Calculations on P substituting for Si at the (113) twin boundary in C54 TiSi2 (substituting on the most compressed Si site, one solute atom per 0.72 nm², with a the shortest axis and c the longest) with r²SCAN (remark: not checked against measurements) yield a solute segregation energy, referenced to a substitutional site in bulk TiSi₂ (negative values favour segregation) of -0.20 eV.